| Crystal | Space group | Functional | Remark | Electron-phonon resistivity at 295 K along [100] [uOhm cm] | Electrical resistivity due to phonon scattering at 295 K, current along b [uOhm cm] | ρ_ph along the c axis at 295 K [uOhm cm] | Average electrical resistivity over crystal directions at 295 K, phonon scattering only [uOhm cm] |
|---|---|---|---|---|---|---|---|
| B₄Ta₃ | Immm | PBEsol + Boltzmann transport | the same calculation in r2SCAN missed its lab check | 7.24 | 9.40 | 10.4 | 8.82 |